Simulation summary

trigonal CoSO (P3m1, #156) / GGA-PBEsol / density of states within about 0.2 eV of the Fermi level: 0.985 states/eV per atom / mean Fermi velocity: 1.952 10⁵ m/s
tetragonal MgAg₃ (I4/mmm, #139) / revPBE+D3(BJ) / density of states within about 0.2 eV of the Fermi level: 0.280 states/eV per atom / mean Fermi velocity: 13.18 10⁵ m/s
Ni, (0001) film, about 8 Å thick, with Cu for the outermost Ni / GGA-PBE / density of states within about 0.2 eV of the Fermi level: 1.147 states/eV per atom / spin polarisation near the Fermi level: -65.27 % / largest spin moment on one atom: 0.507 μB
orthorhombic Fe₂CoPt (Cmcm, #63) / GGA-PBEsol / density of states within about 0.2 eV of the Fermi level: 0.822 states/eV per atom / spin polarisation near the Fermi level: -52.81 % / largest spin moment on one atom: 2.672 μB
W (Im-3m), (110) surface, 11.2 Å film / SCAN / density of states within about 0.2 eV of the Fermi level: 0.635 states/eV per atom
trigonal RhAsI (P3m1, #156), isolated sheet, 2 layers / r²SCAN / density of states within about 0.2 eV of the Fermi level: 0.554 states/eV per atom
(110)-oriented tetragonal CoNiAl₂ surface (P4/mmm, #123), 6.1 Å film / GGA-PBE / density of states within about 0.2 eV of the Fermi level: 0.565 states/eV per atom / spin polarisation near the Fermi level: 4.57 % / largest spin moment on one atom: 0.311 μB
(101̄0)-oriented hexagonal ZrN surface (P6₃/mmc, #194), 11.0 Å film / GGA-PBE / density of states within about 0.2 eV of the Fermi level: 0.390 states/eV per atom
(100)-oriented monoclinic Co₃NiSi₄ surface (P2₁, #4), 8.9 Å film / GGA-PBEsol / density of states within about 0.2 eV of the Fermi level: 0.769 states/eV per atom
(110)-oriented tetragonal Nb₂Cr₂CN surface (P4mm, #99), 8.6 Å film / GGA-PBEsol (remark: doubtful) / density of states within about 0.2 eV of the Fermi level: 0.628 states/eV per atom
(101̄0)-oriented rhombohedral TiVC₂ surface (R3̄m, #166), 4.3 Å film / GGA-PBE / density of states within about 0.2 eV of the Fermi level: 0.636 states/eV per atom
(100)-oriented orthorhombic TiNiSi₂ surface (Pmmn, #59), 3.8 Å film / DFT-LDA / density of states within about 0.2 eV of the Fermi level: 0.761 states/eV per atom
Fe2CoNi (P4/mmm), (110) surface, 4.1 Å film / GGA-PBEsol (remark: doubtful: the cells may differ in a second way, such as a distortion that only some of them made, so their differences needn't come from the stated change) / density of states within about 0.2 eV of the Fermi level: 0.792 states/eV per atom / spin polarisation near the Fermi level: -60.18 % / largest spin moment on one atom: 2.878 μB
Ti, (0001) thin film, about 14 Å thick, with Ag for the outermost Ti / r²SCAN / density of states within about 0.2 eV of the Fermi level: 0.893 states/eV per atom
(001)-oriented MnP-type NiSi surface (Pnma, #62), 8.4 Å film / GGA-PBEsol / density of states within about 0.2 eV of the Fermi level: 0.526 states/eV per atom
trigonal VMoN₂ (P3̄m1, #164) / r²SCAN / density of states within about 0.2 eV of the Fermi level: 0.476 states/eV per atom / mean Fermi velocity: 4.920 10⁵ m/s
monoclinic TaTiAl₈ (P2/m, #10) / r²SCAN / density of states within about 0.2 eV of the Fermi level: 0.469 states/eV per atom
tetragonal La₂Sb (I4/mmm, #139) / GGA-PBEsol / density of states within about 0.2 eV of the Fermi level: 1.327 states/eV per atom
(001)-oriented bct In surface, 11.2 Å film / vdW-DF-cx (remark: doubtful) / density of states within about 0.2 eV of the Fermi level: 0.512 states/eV per atom
(110)-oriented L10 PdPt surface, 17.5 Å film / r²SCAN / density of states within about 0.2 eV of the Fermi level: 1.765 states/eV per atom
4H-Ag / GGA-PBEsol / density of states within about 0.2 eV of the Fermi level: 0.264 states/eV per atom / mean Fermi velocity: 13.94 10⁵ m/s
hexagonal Fe₂SeTe (P6̄m2, #187) / GGA-PBEsol / density of states within about 0.2 eV of the Fermi level: 1.002 states/eV per atom / spin polarisation near the Fermi level: -25.90 % / largest spin moment on one atom: 1.660 μB
(010)-oriented monoclinic Hf₂SiSn surface (P2₁/m, #11), 7.8 Å film / GGA-PBE / density of states within about 0.2 eV of the Fermi level: 0.531 states/eV per atom
(101̄0)-oriented trigonal Ta₂NbC₃ surface (P3̄m1, #164), 10.9 Å film / rev-vdW-DF2 / density of states within about 0.2 eV of the Fermi level: 0.418 states/eV per atom